{"compound": "adsorbed W monomer on a pseudomorphic Zn double layer on Cu(111)", "method": "PBEsol", "remark": "not checked against measurements; the adatom is metastable, as it's lower once it enters or rearranges the surface; functionals disagree on its spin; the added element's arrangement is assumed", "adatom migration barrier for hopping in the most favorable direction [eV]": 0.959}
{"compound": "a single Pb adatom on bare TiN(111), ending in Ti", "method": "rev-vdW-DF2", "remark": "the same calculation in r2SCAN+rVV10 missed its lab check on barriers; the search for paths was incomplete; a saddle lies slightly off the traced path; the program warned about an electronic state", "adatom migration barrier for hopping in the most favorable direction [eV]": 0.079}